Simulation summary

Formula & Space group & Case & Theory & Remark & Result \\
\hline
PtNi2CuAl4 & P4mm & Zn substituting for Al (next to 6 Al and 8 Ni), 1 in 16 & PBEsol & - & density of states within about 0.4 eV of the Fermi level 0.360 states/eV per atom \\
Sn6Nb6Sr & P6/mmm & neutral Sr on the Sn site (SrSn) (site 3 of 3), supercell of 26 atoms & HSE06 & - & density of states within about 0.4 eV of the Fermi level 0.386 states/eV per atom \\
D022 Ga3Hf & I4/mmm & - & LDA & - & density of states within about 0.4 eV of the Fermi level 0.279 states/eV per atom \\
RhSrAs & P63/mmc & - & mBEEF & - & density of states within about 0.4 eV of the Fermi level 0.751 states/eV per atom \\
D022 Pd3Nb & I4/mmm & - & AM05 & - & density of states within about 0.4 eV of the Fermi level 0.495 states/eV per atom \\
Ti2Hf5C3N4 & R3m & - & rev-vdW-DF2 & - & density of states within about 0.4 eV of the Fermi level 0.280 states/eV per atom \\
Cu2YO4 & I41/a & Zr atom occupying an Y lattice site (ZrY), site fraction 1/4 & PBEsol & - & density of states within about 0.4 eV of the Fermi level 0.388 states/eV per atom; spin polarisation near the Fermi level 22.02 %; net spin moment of the cell 4.382 μB; largest spin moment on one atom 0.354 μB \\
In3B3P5As & P3m1 & Cd substituting for In (site 2 of 3), 1 in 9 & LDA & - & density of states within about 0.4 eV of the Fermi level 0.143 states/eV per atom \\
AlCu4Au5 & P4/mmm & neutral Au on the Cu site (AuCu) (next to 1 Al, 8 Au and 5 Cu), supercell of 40 atoms & optPBE-vdW & - & density of states within about 0.4 eV of the Fermi level 0.286 states/eV per atom \\
Fe3Si (triiron silicide) & Fm-3m & Au atom occupying a Fe lattice site (AuFe) (next to 8 Fe), site fraction 1/24 & r2SCAN & - & density of states within about 0.4 eV of the Fermi level 0.738 states/eV per atom; spin polarisation near the Fermi level -45.01 %; net spin moment of the cell 51.12 μB; largest spin moment on one atom 2.696 μB \\
1T-titanium(IV) telluride & P-3m1 & Sn atom occupying a Te lattice site (SnTe), site fraction 1/18 & r2SCAN+D3(BJ) & - & density of states within about 0.4 eV of the Fermi level 0.522 states/eV per atom \\
FeSi2 (iron disilicide) & P4/mmm & Li atom occupying a Fe lattice site (LiFe), site fraction 1/8 & PBEsol & - & density of states within about 0.4 eV of the Fermi level 0.358 states/eV per atom \\
NiAs-type AlP & P63/mmc & - & TASK & doubtful & density of states within about 0.4 eV of the Fermi level 0.074 states/eV per atom \\
Ga4PdSc & P21/m & Cd atom occupying a Ga lattice site (CdGa) (10-fold site), site fraction 1/16 & r2SCAN & - & density of states within about 0.4 eV of the Fermi level 0.296 states/eV per atom \\
MoSi2-type PdTi2 & I4/mmm & Ga atom occupying a Pd lattice site (GaPd), site fraction 1/9 & N12 & - & density of states within about 0.4 eV of the Fermi level 0.911 states/eV per atom \\
PdCoSb4 & P21/c & - & r2SCAN & - & density of states within about 0.4 eV of the Fermi level 0.454 states/eV per atom \\
vanadium(IV) oxide(R) & - & Ti atom occupying a vanadium lattice site (Ti_V), site fraction 1/8 & PBEsol & - & density of states within about 0.4 eV of the Fermi level 0.499 states/eV per atom; spin polarisation near the Fermi level 71.85 %; net spin moment of the cell 6.982 μB; largest spin moment on one atom 0.917 μB \\
CrB-type niobium monoboride & - & Pt atom occupying a Nb lattice site (PtNb), site fraction 1/14 & PBEsol & - & density of states within about 0.4 eV of the Fermi level 0.315 states/eV per atom \\
Al8NiZr2 & P4/mmm & - & LDA & - & density of states within about 0.4 eV of the Fermi level 0.384 states/eV per atom \\
niobium gallium carbide MAX phase & - & - & optPBE-vdW & - & density of states within about 0.4 eV of the Fermi level 0.412 states/eV per atom \\
Co4Ge6SnSi & Cm & - & TASK & - & density of states within about 0.4 eV of the Fermi level 0.393 states/eV per atom \\
Pd5ScS & P4/mmm & neutral Pd monovacancy (VPd) (11-fold site), supercell of 28 atoms & rev-vdW-DF2 & - & density of states within about 0.4 eV of the Fermi level 0.436 states/eV per atom \\
Ni3Pt3Mo & P63/m & Zn atom occupying a Ni lattice site (ZnNi), site fraction 1/12 & HSE06 & - & density of states within about 0.4 eV of the Fermi level 0.542 states/eV per atom \\
Ti3MoSi4 & Pm & neutral Ti-on-Mo antisite, 32-atom cell & rSCAN & - & density of states within about 0.4 eV of the Fermi level 0.505 states/eV per atom \\
Pd4Sr3Sb4 & Pmmm & neutral Sb on the Pd site (SbPd) (site 2 of 3), supercell of 33 atoms & r2SCAN+SOC & - & density of states within about 0.4 eV of the Fermi level 0.352 states/eV per atom \\
Ag3PdLa4 & Pmm2 & neutral La interstitial (La_i), supercell of 32 atoms & r2SCAN+SOC & - & density of states within about 0.4 eV of the Fermi level 0.919 states/eV per atom \\
CoRu3Y2Si4 & P-4m2 & - & HISS & - & density of states within about 0.4 eV of the Fermi level 0.293 states/eV per atom \\
PtZr6Ge2 & P31m & - & r2SCAN+SOC & - & density of states within about 0.4 eV of the Fermi level 0.916 states/eV per atom \\
Au3AgSb & C2/c & - & PBEsol & - & density of states within about 0.4 eV of the Fermi level 0.337 states/eV per atom \\
ordered Nb2In0.5Ga0.5B & P-6m2 & neutral Ga on the In site (GaIn), supercell of 32 atoms & PBEsol & - & density of states within about 0.4 eV of the Fermi level 0.324 states/eV per atom \\
AuTaHf2 & P4/mmm & neutral Ta on the Hf site (TaHf), supercell of 32 atoms & r2SCAN+rVV10+SOC & - & density of states within about 0.4 eV of the Fermi level 0.828 states/eV per atom \\
L12 scandium trialuminide & - & neutral Sc monovacancy (VSc), supercell of 32 atoms & rSCAN & - & density of states within about 0.4 eV of the Fermi level 0.324 states/eV per atom \\